DFT results

(001)-oriented polar orthorhombic Hf0.5Zr0.5O2 (space group Pca2_1) between short-circuited tantalum-terminated TaN(111) electrodes, 8 cation planes thick, ordered alloy, rock-salt TaN strained to fit the film, abrupt single-domain model, polarization counted from cubic fluorite, with 1/2 O added and 1/2 H added for each outermost cation at its top interface, polarized away from the top interface, planes counted from the interface that the polarization points away from
functional: r2SCAN+rVV10
remark: not checked against measurements; an electrode reconstructed
g(E_F) for cation layer 1: 0.069 per eV per cation
g(E_F) for cation layer 2: 0.0061 per eV per cation
g(E_F) for cation layer 3: 0.00073 per eV per cation
g(E_F) for cation layer 4: 7.8e-05 per eV per cation
g(E_F) for cation layer 5: 5.7e-05 per eV per cation
g(E_F) for cation layer 6: 0.00065 per eV per cation

BN in F-43m, Si on B's site next to a vacancy of B, in its lowest form at each charge
functional: DD-r2SCAN
remark: not checked against measurements
relaxation volume of the defect with charge -1, electron chemical potential at the VBM: 8.1 Å^3
relaxation volume at charge -1, Fermi level at the bottom of the conduction band: 7.5 Å^3
(dE_f/dε_∥)_min over orientations, (001) biaxial strain, tension positive, q = -1, E_F = E_VBM: -351 meV/%
upper bound over defect orientations of the formation energy change per unit tensile biaxial strain in the (001) plane, charge -1, Fermi level at VBM: -276 meV/%
strain derivative of the defect formation energy for uniaxial stress along [110] (tensile strain positive), charge state -1, E_F at the VBM, minimum over defect orientations: -201 meV/%
maximum strain derivative of the defect formation energy over orientations, uniaxial tension along [110], charge state -1, Fermi level at the VBM: -78 meV/%

the reaction Sc(Me-amd)Cp2* → Sc(cyclo[CCHCHCHCH])(Me-amd)(Cp)* + H* on Al/Sc-terminated Al3Sc(111) precovered with 2.5 CH3CH(CH2)CH3 per nm², 2.03 nm² cell, Me-amd: N,N'-dimethylacetamidinate
functional: harmonic transition-state theory on r2SCAN+rVV10//rev-vdW-DF2
remark: the same calculation in rev-vdW-DF2 missed its lab check on clean surfaces' barriers; may be too fast, as any rise to the separated fragments isn't counted
log10(k_1/s⁻¹), forward step, T = 200 °C: 0.2
log10(k_1/s⁻¹), forward step, T = 300 °C: 2.5
log10(k_1/s⁻¹), forward step, T = 400 °C: 4.1

Si-I, substitutional Ga dopant paired with a substitutional S dopant (Ga_Si–S_Si), charge 0, spin 1/2, about C3v symmetry, nucleus: Si with 4 Si at 2.35 to 2.36 Å, 3.86 Å from the atom with the most spin, mean of 3 alike
functional: hybrid DFT (HSE06)
remark: probably depends on the cell's size; the isotropic part lacks core polarization
isotropic ²⁹Si hyperfine parameter A_iso: -10.8 MHz
anisotropic ²⁹Si hyperfine constant b (A∥ = a + 2b): -0.63 MHz

(10-10)-oriented ruthenium with 17.4 × 10¹⁴ oxygen atoms/cm² added to its bare surface, recoil ejection of O from the surface, outward normal impulse on an outermost oxygen atom bound to the surface via 2 ruthenium neighbors, recoil energy 6.749 eV, one trajectory in a 0.92 nm² simulation cell at 0 K
functional: r2SCAN molecular dynamics
attractive force drawing O back to the surface after 6.14 fs: 3.94 eV/Å
attractive force drawing O back to the surface after 13.39 fs: 3.17 eV/Å
attractive force drawing O back to the surface after 22.59 fs: 2.39 eV/Å
attractive force drawing O back to the surface after 34.46 fs: 1.49 eV/Å
attractive force drawing O back to the surface after 49.48 fs: 0.77 eV/Å
attractive force drawing O back to the surface after 72.99 fs: 0.30 eV/Å

nitrogen in-diffusion at the Si/Ti-terminated C54-TiSi2(131) surface, axes a < b < c, the most weakly bound atom of an adsorbed layer of 5.4 N atoms/nm² (4 per cell), with the others left on the surface, from its most stable site on the surface to that up to 2.15 Å deep
functional: r2SCAN+rVV10 on rescaled rev-vdW-DF2 geometries
remark: not checked against measurements; a lower route may have been missed
overall activation barrier E_a (not ZPE-corrected): 1.10 eV

C in an interstitial site at the commensurate Al3Sc(111)/TaN(0001) interface, TaN in the WC-type structure with N termination, A = 0.87 nm² per solute, coincidence lattice of 1:4 surface meshes, azimuthal rotation 0°, TaN strained by -1.6% and -1.6%
functional: RPBE
remark: the same calculation in r2SCAN missed its lab check; an idealized interface, with no sites tried inside the TaN; the conductor would break within itself first; the fracture surfaces are metastable
Rice-Wang embrittlement energy per solute atom, signed negative for embrittlers and positive for cohesion enhancers, solute ending up on the Al3Sc fracture surface: -0.50 eV

β-Si3N4 in #176, Au at an interstitial site (Au_i), defect charge +1, conc. 1E20 cm-3, w/o free-carrier scattering, directional avg.
functional: HSE06 (partly with r2SCAN force constants) + T-matrix and Boltzmann transport
remark: the same calculation in r2SCAN missed its lab check on dopants that give free carriers; the defect's scattering is probably a little low; this method makes the pure crystal's conductivity far too high
κ_ph at 300 K for a 20 nm phonon-boundary scattering length: 22.9 W/m·K
κ_ph at 300 K for a 100 nm phonon-boundary scattering length: 53.5 W/m·K
κ_ph at 300 K for a 1000 nm phonon-boundary scattering length: 92.0 W/m·K